an O vacancy with added N near the interface of amorphous SiO2 on amorphous InGaZnO4, 1.3 Å into the amorphous InGaZnO4 from interface 1 by TASK (remark: one site in one model; a metastable level in HSE06; the glass itself may hold the carrier; the passivant doesn't stay bonded at the defect; includes a wider rearrangement of the stack; an unsure charge correction; the same calculation in HSE06 missed its lab check) => +5/+4 CTL referenced to the VBM of amorphous InGaZnO4 0.84 eV